Computed values

compound & system & method & remark & mean energy of formation per adspecies at a surface density of 1.0 nm⁻², relative to CH4(g), NH3(g) and H2(g) [eV] & mean energy of formation per adspecies at a surface density of 2.1 nm⁻², relative to CH4(g), NH3(g) and H2(g) [eV] & mean energy of formation per adspecies at a surface density of 3.1 nm⁻², relative to CH4(g), NH3(g) and H2(g) [eV] & mean energy of formation per adspecies at a surface density of 4.1 nm⁻², relative to CH4(g), NH3(g) and H2(g) [eV] & mean energy of formation per adspecies at a surface density of 5.1 nm⁻², relative to CH4(g), NH3(g) and H2(g) [eV] & mean energy of formation per adspecies at a surface density of 6.2 nm⁻², relative to CH4(g), NH3(g) and H2(g) [eV] \\
\hline
overlayer of N(CH3)2 on Si-terminated TiSi(210) (b < c < a setting) & A = 0.97 nm² & optB88-vdW//rev-vdW-DF2 & not checked against measurements & 0.98 & 1.00 & 0.98 & 1.01 & 1.19 & 1.61 \\